DFT results

Task: estimate the transition-state theory on r²SCAN+rVV10 result for Si3H8 adsorbed on methylated amorphous SiO2 (a model of SiOCH), with 2.8 Si-CH3 and 1.4 OH per nm² (1.45 nm² cell) (remark: not checked against measurements; one patch of a glass that a learned potential made; the slab may have a lower form).
Answer: lg(k$_{des}$/s⁻¹), molecular desorption, T = 150 °C 12.3

Task: estimate the RPBE//rev-vdW-DF2 result for *MoO$_2$Br$_2$ + *Al → *MoO$_2$Br + *AlBr on Mo(111) (remark: this method puts whole depositions too far uphill).
Answer: surface reaction energy ΔE, each adsorbate in its own cell -0.31 eV

Q: What does rev-vdW-DF2//r²SCAN+rVV10 give for the reaction MoCl5 → MoCl4* + Cl* at a full inhibitor layer of acetic acid (bound by AcOH + OH* → C2H3O2* + H2O; 5.7 per nm²), less one molecule per cell, on w-CoO(0001) with a bridging OH density of 5.7 × 10¹⁴ cm⁻² (Co native oxide model) (cell footprint 1.40 nm²) (remark: not checked against measurements; in the adsorbed product the ligand only bridges to the surface; its electronic state is in doubt; other bonds change too; this method nearly closes the oxide's gap)?
A: The reaction energy with the products still adsorbed, referenced to the separated reactants is -2.77 eV.

Task: estimate the PBE0-D3(BJ)//ωB97X-D3(BJ) result for the gas-phase dissociative electron attachment e⁻ + NHtBu → tBu⁻ + NH (parent molecule: tert-butylaminyl radical) (remark: not checked against measurements).
Answer: thermochemical reaction threshold ΔE(0 K) 3.44 eV

Q: What does RPBE//rev-vdW-DF2 give for the RuH$_2$(PF$_3$)$_4$_ads → RuH(PF$_3$)$_4$_ads + H_ads step on the Ru/Si-terminated surface of CsCl-type RuSi(110)?
A: The energy of the activated complex relative to the reactant in the gas phase is 1.30 eV.

Q: What does ωB97M-V/SMD//B3LYP-D4 with no outer waters give for the aqueous [ZnF$_2$(H$_2$O)$_4$] complex (octahedral, S = 0)?
A: The IAO charge on Zn is 1.58 e, the average intrinsic atomic orbital (IAO) charge per F ligand is -0.89 e, the IAO charge per coordinated H2O (avg.) is 0.05 e and the IAO charge on the most positive H is 0.426 e.

Task: estimate the r²SCAN + T-matrix and Boltzmann transport result for H on O's site in monoclinic ZrO2 (P21/c) (threefold O site, charge +1, no free-carrier scattering, 1e20 defects/cm³) (remark: this method missed its lab check on dopants that give free carriers; the defect's scattering is probably a little low; the host's anharmonic force constants fit less well than usual).
Answer: average inverse relaxation time for phonon-defect scattering at 1.5 THz 0.65 ns⁻¹, average inverse relaxation time for phonon-defect scattering at 2 THz 2.1 ns⁻¹, average inverse relaxation time for phonon-defect scattering at 3 THz 14 ns⁻¹, average inverse relaxation time for phonon-defect scattering at 4 THz 39 ns⁻¹, average inverse relaxation time for phonon-defect scattering at 6 THz 50 ns⁻¹ and average inverse relaxation time for phonon-defect scattering at 8 THz 66 ns⁻¹

Q: What does DD-r²SCAN give for Br substituting for O in m-hafnia (at the O site with 3 Hf neighbors (average distance 2.08 Å), spin moment 1 μB in the 0 charge state and 0 μB in the -1 charge state) (remark: the host also self-traps holes; such values missed their lab check)?
A: The emission linewidth at 0 K for hole capture by the -1 charge state is 0.47 eV.